| crystal | symmetry | case | theory | remark | result |
|---|---|---|---|---|---|
| diamond cubic elemental silicon | Fd3̄m, cubic | Co_Si, 1/32 substitution | hybrid DFT (HSE06) | - | computed E_LUMO − E_HOMO 0.000 eV; total spin magnetic moment of the cell 1 μ_B; maximum local spin moment 1.535 μ_B |
| TiAg₂MgSe₄ | I4̄, tetragonal | - | DFT-PBEsol | doubtful | average electron effective mass 0.97 mₑ |